First-principles data

SrPbHfTiO6 (Pmmm) was studied in r²SCAN+rVV10 (remark: doubtful: the cell and its end members may not have kept one structure), where its energy of mixing from Sr2HfTiO6 and Pb2HfTiO6 in the P4/mmm structure equals -0.432 meV/atom.
P substituting for S (site 1 of 2) in Cd3SSe2 (Cm) (1 in 6) was studied in PBEsol, where its substitution energy equals 2.21 eV.
Within LDA, neutral Oᵢ in KBe₂BO₃F₂ (R32, rhombohedral) (36-atom cell, from the pure elements) (remark: doubtful: it includes the strain energy of another functional's geometry) is found to have a formation energy of 1.71 eV.
CaMnZn₂(100) surface (P4/nmm, tetragonal) (4.0 Å film) was studied in PBEsol, where its density of states within about 0.2 eV of the Fermi level equals 0.835 states/eV per atom, its spin polarisation near the Fermi level equals -50.26 % and its largest spin moment on one atom equals 3.226 μB.
Within PBE, ScTaGe₄(110) surface (F222, orthorhombic) (4.5 Å film) is found to have a mean distance to the nearest neighbour of 2.574 Å, a distance between the film's outermost nuclei of 3.189 Å and a shortest distance between two atoms of 2.557 Å.
Within PET-OMAD-S (machine-learned potential), Mg₃ZnS₄(112̄0) surface (R3̄m, rhombohedral) (3.6 Å film) is found to have a surface energy of 0.39 J/m2.
VW₂Si₆ (Immm, orthorhombic) was studied in PET-OMat-S (machine-learned potential), where its volume equals 13.4 Å³/atom.
Within BLYP, neutral Ga_As (site 6 of 7) in Ga₄Al₃As₇ (R3m, rhombohedral) (56-atom cell) is found to have a calculated gap between filled and empty levels of 0.000 eV.